First-principles data

Task: estimate the r2SCAN result for the 193Ir Mössbauer spectrum of hexagonal Zr₃IrPdAuZn₃ (No. 174).
Answer: Ir Mössbauer ΔEQ 6.13 mm/s, Ir-site Vzz 39.8 ×10²¹ V/m² and Ir-site field-gradient asymmetry parameter 0.00

Task: estimate the r²SCAN + spin-orbit coupling result for tetragonal intermetallic CrNiAl₂ (No. 123).
Answer: orbital moment μL of Cr for spins parallel to the c axis 0.002 μ_B and orbital magnetic moment of chromium with spins along the a axis -0.002 μ_B

Q: What does r²SCAN with HSE06 band edges give for Zr on Sc's site in scheelite-type ScVO4 (I41/a) (in the growth that favours it most) (remark: further charges may be stable)?
A: The formation energy in the 0 charge state with the Fermi level at the valence band maximum is 0.48 eV.

Q: What does r2SCAN give for tetragonal LaAu₂GeSi (No. 107)?
A: The La-site Vzz is -0.07 ×10²¹ V/m², the magnitude of the La quadrupole coupling constant is 0.342 MHz, the position of the highest-frequency peak in the lanthanum NQR spectrum is 0.073 MHz, the Au-site Vzz is -9.97 ×10²¹ V/m² and the Au-site field-gradient asymmetry parameter is 0.68.

Q: What does r2SCAN give for triclinic lithium niobium oxide Li₂NbO₃ (No. 2)?
A: The minimum niobium–oxygen bond distance d_min is 1.93 Å and the minimum lithium–oxygen bond distance d_min is 1.99 Å.

Q: What does PBE0 give for Oᵢ–Hᵢ in m-hafnia?
A: The metastable (2+/+) double donor level above the valence band is 0.94 eV.

Q: What does r²SCAN + spin-orbit coupling give for VAu (C2/m)?
A: The magnetocrystalline anisotropy constant is 0.54 MJ/m³ and the magnetocrystalline anisotropy (MCA) is 0.11 meV per magnetic atom.

Q: What does r2SCAN give for cubic vanadium aluminum hydride V₃AlH₃ (No. 223)?
A: The energy above the convex hull is 3 meV/atom.

Q: What does r2SCAN give for monoclinic intermetallic Rh₆PtZn (No. 12)?
A: The Pt-site Vzz is -4.38 ×10²¹ V/m² and the Pt-site field-gradient asymmetry parameter is 0.32.

Task: estimate the r2SCAN result for the 197Au Mössbauer spectrum of monoclinic intermetallic Sc₆AuAl₃ (No. 11).
Answer: Au Mössbauer ΔEQ -1.79 mm/s, Au-site Vzz -15.3 ×10²¹ V/m² and Au-site field-gradient asymmetry parameter 0.81

Task: estimate the r²SCAN+rVV10 result for orthorhombic intermetallic Sr₂Cu (No. 62).
Answer: Cu 3d-band center vs. EF (occupied states) -2.98 eV

Q: What does r2SCAN give for monoclinic BaAu₂(SO₄)₄ (No. 12) (T/K = 300)?
A: The percentage contribution of four-phonon processes to the scattering of heat-carrying phonons is 10 and the coherences' conductivity κC as a percentage of total lattice thermal conductivity is 9.

Task: estimate the r2SCAN result for hexagonal intermetallic LaHfAu₂Ga₂ (No. 187).
Answer: magnitude of the Hf quadrupole coupling constant 84.4 MHz, position of the highest-frequency peak in the hafnium NQR spectrum 18.1 MHz, Au-site Vzz 24.7 ×10²¹ V/m², Au-site field-gradient asymmetry parameter 0.00, magnitude of the Au quadrupole coupling constant 327 MHz and position of the highest-frequency peak in the gold NQR spectrum 164 MHz

Task: estimate the r2SCAN result for tetragonal PrOsPO (No. 129).
Answer: Os-site Vzz 21.9 ×10²¹ V/m², Os-site field-gradient asymmetry parameter 0.00, magnitude of the Os quadrupole coupling constant 455 MHz and position of the highest-frequency peak in the osmium NQR spectrum 228 MHz

Task: estimate the HSE06 result for Cr on Al's site in amorphous HfAl2O5 (remark: this method missed its lab check; a learned potential made the glass).
Answer: std. dev. over sites, vertical level vs. VBM, +3 → +2 0.28 eV

Task: estimate the r²SCAN+rVV10 result for K4HgBr6 (P4/mnc).
Answer: magnitude of the Hg quadrupole coupling constant 346 MHz and position of the highest-frequency peak in the mercury NQR spectrum 173 MHz

Task: estimate the r2SCAN result for tetragonal intermetallic MgNb₂Ir₃ (No. 123).
Answer: Nb-site Vzz 0.24 ×10²¹ V/m²

Q: What does r2SCAN give for the MnSi/β-Ga₂O₃(100) interface?
A: The γ_int is 1.80 J m⁻².

Q: What does r²SCAN + spin-orbit coupling give for tetragonal intermetallic TaCo₂Cu (No. 123)?
A: The magnetocrystalline anisotropy constant is 0.53 MJ/m³ and the magnetocrystalline anisotropy (MCA) is 0.080 meV per magnetic atom.

Q: What does r²SCAN + spin-orbit coupling give for trigonal Zn₅Se₄S (No. 156)?
A: The thermoelectric power of the undoped crystal parallel to the c axis at 900 K is -1051 uV/K.

Q: What does r²SCAN + spin-orbit coupling give for holes in orthorhombic yttrium oxytungstate (No. 19) (remark: The holes are so heavy that they may hop rather than move in bands, which the calculation assumes)?
A: The thermoelectric power at 900 K and a carrier density of 1e+18 cm⁻³ is 818 uV/K, the thermoelectric power at 900 K and a carrier density of 1e+19 cm⁻³ is 620 uV/K, the thermoelectric power at 900 K and a carrier density of 1e+20 cm⁻³ is 422 uV/K and the thermoelectric power at 900 K and a carrier density of 1e+21 cm⁻³ is 227 uV/K.

Task: estimate the r2SCAN result for hexagonal intermetallic LaAu₃Al (No. 194).
Answer: magnitude of the Au quadrupole coupling constant 287 MHz and position of the highest-frequency peak in the gold NQR spectrum 145 MHz

Task: estimate the r2SCAN result for orthorhombic intermetallic YIrSn (No. 62).
Answer: Ir-site Vzz 25.5 ×10²¹ V/m², Ir-site field-gradient asymmetry parameter 0.45, magnitude of the Ir quadrupole coupling constant 503 MHz and position of the highest-frequency peak in the iridium NQR spectrum 260 MHz

Q: What does r²SCAN + spin-orbit coupling give for CoRuIr3 (C2/m)?
A: The magnetocrystalline anisotropy constant is 0.29 MJ/m³, the magnetocrystalline anisotropy (MCA) is 0.12 meV per magnetic atom, the μ₀H_K is 1.8 T, the hardness parameter κ is 1.47 and the upper bound on (BH)_max is 34 kJ/m³.

Task: estimate the r2SCAN result for the point defect Niᵢ in a-Nb₂O₅ (site-mean value, electron chemical potential at the VBM, atomic chemical potential from face-centered cubic Ni) (remark: the same calculation in HSE06 failed its lab check; a learned potential made the glass).
Answer: E_f (q = +4) -5.30 eV

Task: estimate the r²SCAN + spin-orbit coupling result for tetragonal intermetallic VAu₆Zn (No. 123).
Answer: orbital moment μL of V for spins parallel to the c axis 0.025 μ_B and orbital magnetic moment of vanadium with spins along [110] 0.042 μ_B

Task: estimate the r²SCAN+rVV10 with HSE06 band edges result for the Pb(111)/1L-Bi₂Te₃ junction (remark: this method failed a lab check: a barrier's change between two contacts, against spectra).
Answer: ΦBn -0.923 eV and ΦBp 1.361 eV

Task: estimate the r²SCAN+U result for rhombohedral barium nickel oxide Ba₃NiO₄ (No. 148).
Answer: dE_g/dP -18.8 meV/GPa, theoretical band gap volume deformation potential 1.43 eV, theoretical direct band gap deformation potential ∂Eg,dir/∂ln V 1.42 eV, normalized volume derivative of the magnetic moment, (V/M)(dM/dV) 0.06 and K 75.9 GPa

Task: estimate the r2SCAN result for Mg5PtAg4 (P4/mmm).
Answer: Pt-site Vzz 2.16 ×10²¹ V/m² and Pt-site field-gradient asymmetry parameter 0.00

Q: What does r2SCAN give for tetragonal yttrium nickel iridium boride YNiIr₂B (No. 123)?
A: The Ir-site Vzz is -18.9 ×10²¹ V/m², the Ir-site field-gradient asymmetry parameter is 0.70, the magnitude of the Ir quadrupole coupling constant is 372 MHz and the position of the highest-frequency peak in the iridium NQR spectrum is 201 MHz.

Q: What does r²SCAN+rVV10 give for cubic neodymium telluride Nd₃Te₄ (No. 220)?
A: The shear modulus μ is 22.6 GPa, the E is 60.1 GPa and the Ranganathan–Ostoja-Starzewski anisotropy index is 0.01.

Q: What does r2SCAN give for triclinic gadolinium chromium oxide Gd₄Cr₄O₁₁ (No. 1)?
A: The T_MFA is 479 K.